Calculations on Y2RuPtZn [Imm2] with HSEsol yield a theoretical E<sub>g</sub> of 0.00 eV.

With SCAN+rVV10, we obtain for NbNi<sub>6</sub>Ga [P-6m2] a theoretical E<sub>g</sub> of 0.00 eV.